We ran a mean-field microkinetic model on optB88-vdW//rev-vdW-DF2 (worse than guessing on published processes) on PtSi deposition on the Si-terminated (011) face of PtSi (indexed with b < a < c) by thermal ALD with successive exposures to Pt(C5H7O2)2 and SiH₂Cl₂ (doses: 10 Pa for 2 s then 100 Pa for 10 s, with 5 s purges, acac: acetylacetonate) (remark: this model missed its lab check; the model has no sink for the precursor's carbon, so any that stays limits growth; some by-products' volatility is assumed; saturation is unsure, as dense layers rebuild the surface; no growth of PtSi, with solid SiO2 favoured; that may be false, as this functional puts deposition too far uphill; not yet steady) and found that its net growth per cycle of platinum at a deposition temperature of 300 °C is 0.00 atoms/nm² and its net growth per cycle of silicon at a deposition temperature of 300 °C is 0.00 atoms/nm².